Calculated properties

Compound	Symmetry	Case	Method	Largest atomic spin magnetic moment [Bohr magnetons]
Mn2CoNi	I-4m2	(100) surface, 5.2 Å film	HSE	4.081
Rb2NiF4	I4/mmm	-	r²SCAN+rVV10	1.723
tetragonal NiTaO₄(110) surface	I4₁md	9.3 Å thick	r²SCAN	1.002
monoclinic Ti₂MnTe₆	C2/m	two-dimensional crystal, 2-layer slab	HISS	4.161